Simulation summary

## Ba2AgN (space group #63)
r²SCAN+rVV10 results
Drude plasma frequency: 0.95 eV
Fermi velocity vF (rms): 4.14 ×10⁵ m/s
bulk resistivity × electron mean free path: 241 ×10⁻¹⁶ Ω m²
smallest principal plasma frequency: 0.64 eV
highest plasma frequency ωp in any direction: 1.25 eV
best-axis ρλ: 157 ×10⁻¹⁶ Ω m²